DFT results

When Zr4CN3 (space group Amm2, orthorhombic) is calculated with DFT-PBEsol, the lowest optical phonon at the zone centre (negative if imaginary) is 111.2 cm⁻¹, the electron-phonon coupling constant λ is 0.956 and the electrons' mean free path at 300 K is 1.862 nm.
We ran EAM (force field) on TiAg3 (space group P63/mmc, hexagonal) ((0001) in-plane biaxial strain of +2%) and found that its lowest optical phonon at the zone centre (negative if imaginary) is 61.04 cm⁻¹.
We ran DFT-PBEsol on Ba2GaNbO6 (space group Fm-3m, cubic) ((111) in-plane biaxial strain of -1.5%) and found that its lowest optical phonon at the zone centre (negative if imaginary) is 123.8 cm⁻¹, its mean electronic relative permittivity is 5.131, its long-wavelength refractive index (mean over directions) is 2.265 and its birefringence (extraordinary less ordinary index) is 0.012.
We ran DFT-PBEsol on WZ InP (uniaxial strain ∥ [11-20]: -0.8%) and found that its lowest optical phonon at the zone centre (negative if imaginary) is 49.75 cm⁻¹.
We ran hybrid DFT (HSE06) on epsilon-TaN (space group P-62m, hexagonal) (at a pressure of 8 GPa) and found that its lowest optical phonon at the zone centre (negative if imaginary) is 157.2 cm⁻¹.
When TaW2VP4 (space group P-6m2) is calculated with PET-OMat-S (machine-learned potential), the lowest optical phonon at the zone centre (negative if imaginary) is 93.60 cm⁻¹.
When Ca2PdCuP2 (space group P-6m2) is calculated with hybrid DFT (HSE06), the lowest optical phonon at the zone centre (negative if imaginary) is 84.72 cm⁻¹.
We ran DFT (r2SCAN) on Nb2GaC MAX phase (space group P63/mmc) and found that its lowest optical phonon at the zone centre (negative if imaginary) is 83.15 cm⁻¹.
We ran MACE-MPA-0 (machine-learned potential) on In3SbSe2 (space group I4/mmm, tetragonal) and found that its lowest optical phonon at the zone centre (negative if imaginary) is 20.50 cm⁻¹.
When Be2Si2PBi3 (space group C2) is calculated with PET-OMat-S (machine-learned potential), the lowest optical phonon at the zone centre (negative if imaginary) is 64.47 cm⁻¹.
We ran hybrid DFT (HSE06) on Sc2SeS (space group R3m, rhombohedral) and found that its lowest optical phonon at the zone centre (negative if imaginary) is 168.4 cm⁻¹.
We ran GFN1-xTB (tight binding) on Ge3Si2C (space group I-4m2, tetragonal) and found that its lowest optical phonon at the zone centre (negative if imaginary) is 61.54 cm⁻¹.
We ran DFT (r2SCAN) on Pb2Si3C4Ge (space group R3m, rhombohedral) (at a pressure of 6 GPa) and found that its lowest optical phonon at the zone centre (negative if imaginary) is 46.47 cm⁻¹.
We ran DFT (r2SCAN) on Sn2GeSi7 (space group R3m, rhombohedral) and found that its lowest optical phonon at the zone centre (negative if imaginary) is 49.03 cm⁻¹, its mean lattice thermal conductivity at 300 K is 43.63 W/(m K), its lattice thermal conductivity across the c axis at 300 K is 53.48 W/(m K), its lattice thermal conductivity along the c axis at 300 K is 23.95 W/(m K) and its mean lattice thermal conductivity at 300 K with a single isotope of each element is 51.38 W/(m K).
We ran SevenNet-l3i5 (machine-learned potential) on RhCu2In (space group P4/mmm, tetragonal) and found that its lowest optical phonon at the zone centre (negative if imaginary) is 105.9 cm⁻¹.
When In5Ga2P5As2 (space group R3m, rhombohedral) ((0001) in-plane biaxial strain of -1.5%) is calculated with hybrid DFT (HSE06), the lowest optical phonon at the zone centre (negative if imaginary) is 31.44 cm⁻¹.
When IrPdO4 (space group Cmmm, orthorhombic) ((001) in-plane biaxial strain of +1.5%) is calculated with DFT-PBEsol (remark: doubtful), the lowest optical phonon at the zone centre (negative if imaginary) is -125.4 cm⁻¹.
We ran DFT-PBEsol on Ir4Ga4AlB (space group C2/m, monoclinic) and found that its lowest optical phonon at the zone centre (negative if imaginary) is 35.45 cm⁻¹.
We ran DFT-PBEsol on Cu2SnTe3 (space group Imm2, orthorhombic) ((010) in-plane biaxial strain of +1%) and found that its lowest optical phonon at the zone centre (negative if imaginary) is 46.33 cm⁻¹.
We ran DFT (r2SCAN) on GaAlAsBi (space group P3m1, trigonal) (remark: metallic, and in good metals electrons carry most of the heat; the lattice part leaves out scattering by electrons, so may be too high) and found that its lowest optical phonon at the zone centre (negative if imaginary) is 28.59 cm⁻¹, its mean lattice thermal conductivity at 300 K is 8.783 W/(m K), its lattice thermal conductivity across the c axis at 300 K is 10.62 W/(m K) and its mean lattice thermal conductivity at 300 K with a single isotope of each element is 8.825 W/(m K).
When SrPdZn3 (space group I4mm, tetragonal) is calculated with DFT-PBEsol, the lowest optical phonon at the zone centre (negative if imaginary) is 67.14 cm⁻¹.
We ran PET-OMat-S (machine-learned potential) on LiYSSe (space group R3m) and found that its lowest optical phonon at the zone centre (negative if imaginary) is 125.2 cm⁻¹.
We ran DFT-PBEsol on MgCdSnS3 (space group P3m1) and found that its lowest optical phonon at the zone centre (negative if imaginary) is 67.34 cm⁻¹.
When Li2Nb2Se3S (space group P3m1, trigonal) (+3% [11-20] uniaxial strain, lateral dimensions fixed) is calculated with DFT-PBEsol, the lowest optical phonon at the zone centre (negative if imaginary) is 45.76 cm⁻¹.